At the PBEsol+D3(BJ) level, Bi2CuKCs4 (space group R-3m) shows an atomic volume of 40 Å3/atom.

According to LDA, the point defect H_i^0 in GaIn5TeSe5 (space group P3m1) (36-atom supercell, referenced to the pure elements) (remark: doubtful: it includes the strain energy of another functional's geometry) has an energy of formation of 1.3 eV.

At the r²SCAN+D3(BJ) level, the point defect Br_Se (site 2 of 2) in niobium diselenide (space group P6_3/mmc) (1/32 substitution) shows a cell parameter a of 3.468 angstrom, a lattice parameter c of 25.16 angstrom, a mean dopant-site bond length (CN = 3) of 2.715 angstrom and a per-atom volume change ΔV/V0 of 0.510 %.

According to PBEsol, the (110) face of strontium stannate (space group Cmcm) (t_film = 6.1 Å) has a surface energy per unit area of 1.1 J m⁻².

According to SevenNet-0 (machine-learned potential), the (010) face of GaZnAgS3 (space group Cm) (t_film = 3.8 Å) has a surface energy per unit area of 0.2 J m⁻².

At the vdW-DF-C09 level, Ti substituting for Hg in stannite Cu2HgGeS4 (space group I-42m) (1 in 5) (remark: doubtful: it includes the strain energy of another functional's geometry) shows a substitution energy E_sub of -1.5 eV.

At the PBEsol level, the point defect Zr_Nb in NbTaN2 (space group Imm2) (doped with 20% zirconium) shows a calculated largest gap near EF of 0.392 eV and a calculated highest occupied to lowest unoccupied eigenvalue gap of 0.000 eV.

According to r²SCAN, the point defect He_i^0 in Au2Ba3Ge4 (space group C2/m) (calculated in a cell of 27 atoms) has an electronic DOS in a window of about ±0.4 eV centered on the Fermi energy of 0.442 states/eV per atom.

According to DD-r²SCANH, the point defect Ba_Ca (4-fold site) in PdCa4N2 (space group Cmcm) (1/16 substitution) has a calculated largest gap near EF of 1.012 eV and a calculated highest occupied to lowest unoccupied eigenvalue gap of 1.012 eV.

According to HSE03, the (100) face of AgPd6Mn2 (space group C2/m) (t_film = 8.2 Å) (remark: not the ground state) has a work function φ of 4.3 eV.

At the LDA level, Al17Nb (space group R3m) shows an electronic DOS in a window of about ±0.4 eV centered on the Fermi energy of 0.435 states/eV per atom.

According to LDA+U, Cu substituting for Ca in Ca3UO6 (space group R-3) (1 in 12) has a total magnetization of the cell of 1 Bohr magnetons and a max. atomic spin moment ms of 0.529 Bohr magnetons.

According to AM05, the point defect Sb_Al^0 (site 3 of 3) in Al3In2As3Sb2 (space group Imm2) (calculated in a cell of 50 atoms) has a calculated highest occupied to lowest unoccupied eigenvalue gap of 0.183 eV.

According to HSE06, Cd5Hg3S4Se4 (space group R3m) has a calculated largest gap near EF of 0.640 eV and a calculated highest occupied to lowest unoccupied eigenvalue gap of 0.640 eV.

At the r²SCAN level, the point defect Cu_Zn (site 1 of 2) in Zn3Cd2Se5 (space group I-4m2) (1/9 substitution) shows a substitution energy E_sub of 1.8 eV.

At the DD-RSH-CAM level, the point defect Mo_Zr in strontium zirconate (space group Pnma) (doped with 25% molybdenum) (remark: doubtful: differences from other cells or methods may come from unequal k-meshes, smearings or other settings) shows a max. atomic spin moment ms of 1.276 Bohr magnetons.

At the r²SCAN level, the (10-11) face of Ca2RaAs2 (space group P-3m1) (t_film = 11.2 Å) shows an electron affinity χ of 1.5 eV.

According to r²SCAN, the (0001) face of Ni3Mg (space group P6_3/mmc) (t_film = 4.1 Å) has a surface energy per unit area of 1.6 J m⁻².

According to HSE06, the (100) surface of Ti5WZn2 (space group I4/mmm) (4.5 Å film) has a calculated band-gap energy of 0.0 eV.

At the HISS+SOC level, In7As4Sb3 (space group R3) shows a calculated largest gap near EF of 0.482 eV and a calculated highest occupied to lowest unoccupied eigenvalue gap of 0.482 eV.

According to PBEsol, NiNbO4 (space group I41md) has a formation energy of -1.8 eV/atom.

At the HSE06 level, the point defect Al_Pt in PtV7 (space group Im-3m) (1/4 substitution) shows a substitution energy E_sub of 1.4 eV.

At the r²SCAN level, CdZn3Se4 (space group Amm2) shows a cell parameter a of 4.077 angstrom, a unit-cell parameter b of 8.187 angstrom and a lattice parameter c of 11.60 angstrom.

At the SG4 level, the (11-20) face of InCdTlBr6 (space group P312) (t_film = 10.5 Å) shows an ionization potential (IP) of 6.8 eV.